We ran DFT-PBEsol on ordered Hf0.75Zr0.25Se2 (space group C2/m) (remark: doubtful: it relaxed to a cell whose proportions differ from the given one's by over 8%) and found that its cell volume per atom is 25.5 Å3/atom.
When NbMo2C (space group Cmcm) is calculated with DFT-PBEsol, the bulk modulus B is 285 GPa.
When CrCaOS (space group Cmc21) is calculated with HISS (remark: doubtful), the calculated electronic band gap is 2.47 eV.
We ran DFT (r2SCAN) on Na3ClBr2 (space group P-3m1) and found that its E_form is -1.96 eV per atom.
When the Cu-Co-Pt-Mn compound Cu2Co2PtMn (space group P4/mmm) is calculated with DFT (LDA), the N(E) within ~0.4 eV of EF is 1.242 states/eV per atom, the spin polarisation near the Fermi level is -51.58 % and the largest atomic spin magnetic moment is 3.030 μB.
We ran hybrid DFT (HSE06) on the Sr-Mg-Cu-Ga compound SrMgCuGa (space group R3m) (remark: doubtful) and found that its mean Fermi velocity ⟨vF⟩ is 5.824 10⁵ m/s.
We ran DFT-PBEsol on the Sc-Pt-Al compound Sc3Pt2Al (space group Immm) and found that its θD from elastic constants is 270.0 K.
We ran DFT-PBEsol on CdCu2SiTe3S (space group Cm) and found that its calculated electronic band gap is 0.40 eV.
When ordered PbSe0.2Te0.8 (space group C2/m) (+3% (010) biaxial strain) is calculated with hybrid DFT (HSE06), the a-axis lattice constant is 15.56 Å, the b is 4.470 Å, the unit cell dimension c is 11.50 Å, the ρ_calc is 7.749 g/cm³, the nearest-neighbor distance averaged over all atoms is 3.223 Å and the d_min(Se–first shell) is 3.137 Å.
We ran PET-OMAD-S+D3(BJ) (machine-learned potential) on Br4I3Cl (space group Imm2) and found that its cell volume per atom is 30.8 Å3/atom.
We ran DFT (r2SCAN) on CaZrTi2O7 (calcium zirconium titanium oxide) (space group C2) and found that its lowest zone-center optical phonon frequency (negative if imaginary) is 80.22 cm⁻¹, its mean high-frequency relative permittivity is 4.085 and its polarization-averaged long-wavelength refractive index is 2.021.
When the Y-Hf-Ag compound YHfAg4 (space group Cmmm) is calculated with hybrid DFT (HSE06) (remark: doubtful: it includes the strain energy of another functional's geometry), the E_form is -0.14 eV per atom.
When the Fe-Co-Ni compound FeCoNi2 (space group P4/mmm) (+2% (001) biaxial strain) is calculated with OFR2, the net spin moment is 1.43 μB per atom.
We ran hybrid DFT (HSE06) on the Ag-Au-Cu-Sn compound Ag3AuCu2Sn2 (space group Amm2) (remark: doubtful: differences from other cells or methods may come from unequal k-meshes, smearings or other settings) and found that its N(E) within ~0.2 eV of EF is 0.191 states/eV per atom.
When the Ba-Zr-Ir compound BaZrIr (space group P4/nmm) is calculated with DFT-PBEsol, the lowest zone-center optical phonon frequency (negative if imaginary) is 52.47 cm⁻¹.
We ran DD-RSH-CAM on K2PI5 (space group I4mm) and found that its calculated electronic band gap is 3.19 eV.
When MgAs2O6 (space group P-31m) is calculated with DFT (r2SCAN), the E_form is -1.77 eV per atom.
When NbCaSbO6 (space group Cm) is calculated with optPBE-vdW (remark: doubtful), the hole effective mass mh* harmonically averaged over directions is 3.423 m0.
When hcp ruthenium (space group P63/mmc) (+3% [11-20] uniaxial strain) is calculated with GFN1-xTB (tight binding), the strain energy is 13.60 meV per atom and the longitudinal stress in uniaxial tension (+) or compression (−) is 9.223 GPa.
We ran DFT-PBEsol on Ir5Si (iridium silicide) (space group Cmmm) and found that its ρ_calc is 19.88 g/cm³, its nearest-neighbor distance averaged over all atoms is 2.665 Å, its a-axis lattice constant is 3.837 Å, its b is 11.40 Å, its unit cell dimension c is 3.778 Å and its average distance from the Ir site to its 12 nearest neighbors is 2.692 Å.
When antimony trioxide (Sb2O3) (space group P31c) is calculated with Hartree-Fock, the calculated electronic band gap is 9.94 eV. When Sb2O3 (phase not stated) is measured, the band gap is 4.2 eV.
We ran evGW0@r2SCAN on BiTeBr (space group P21/m) and found that its calculated minimum direct energy gap is 2.326 eV. When BiTeBr (P3m1) is measured, the smallest direct gap is 0.5 eV (295 K, absorption edge).
When BaMnGa2Ge (barium manganese gallium germanide) (space group P4/mmm) (+2.4% equibiaxial strain in (100), other strain components zero) is calculated with DFT (r2SCAN), the calculated electronic band gap is 0.00 eV.
We ran MACE-MPA-0 (machine-learned potential) on InGaSb2 (space group C222) and found that its GH is 16.86 GPa, its Hill-averaged Young's modulus is 45.22 GPa, its νH is 0.341, its speed of sound (longitudinal, polycrystalline) is 3.204 km s⁻¹, its shear sound speed (polycrystalline) is 1.573 km s⁻¹ and its θD from elastic constants is 177.4 K.